DFT results

Formula & Space group & Method & Result \\
\hline
InTeCl & #58 & r²SCAN+rVV10 & atomic volume 31.8 Å^3/atom \\
Lu4SnCN2 & P3m1 & DFT-PBE & total magnetic moment per atom 0.00 μB per atom \\
SrSn$_2$GeSe$_4$ & #6 & r²SCAN+rVV10 & atomic volume 26.2 Å^3/atom \\
HfRh$_2$Cd & #225 & DFT-PBEsol & volumetric mass density 12.80 g/cc; density of states at the Fermi energy 0.24 per eV per atom \\